DFT results

At the r²SCAN with HSE06 band edges level, HfGe2 in contact with 6H-SiC(0001) (remark: this method failed its lab check) shows an n-type SBH of 0.71 eV and a p-type SBH of 2.20 eV. According to r²SCAN+rVV10 with HSE06 band edges, Mo(110) on BaWO4(001) (scheelite structure) has an n-type SBH of 1.70 eV. According to r²SCAN with HSE06 band edges, Ni2P in contact with ZnO(000-1) (remark: this method failed its lab check) has an n-type SBH of -0.51 eV and a p-type SBH of 3.01 eV. According to r²SCAN+rVV10 with HSE06 band edges, Fm-3m Th(111) on P63/mmc MoTe2(0001) (remark: this method failed a lab check: a barrier's change between two metals on one substrate) has an n-type SBH of 0.26 eV and a p-type SBH of 0.95 eV. At the r²SCAN+rVV10 with HSE06 band edges level, the MgSiN2(010)/TiN(001) interface shows an n-type SBH of 2.74 eV. According to r²SCAN with HSE06 band edges, VAu2 in contact with AlGaN2(10-10) (remark: this method failed its lab check) has an n-type SBH of 1.63 eV and a p-type SBH of 2.55 eV. At the r²SCAN with hybrid band edges level, the 4H-SiC–a-Ti0.8Mg0.2O1.8 interface (remark: a learned potential made the glass; this method failed a lab check: barrier for electrons) shows a CBO (Ti0.8Mg0.2O1.8 minus 4H-SiC) of -0.355 eV. According to r²SCAN+rVV10 with HSE06 band edges, P6_3/mmc ScAl3C3(0001) with a P6_3/mmc V2AlC(0001) overlayer (remark: this method failed a lab check: a barrier's change between two metals on one substrate) has an n-type SBH of 0.94 eV and a p-type SBH of -0.21 eV.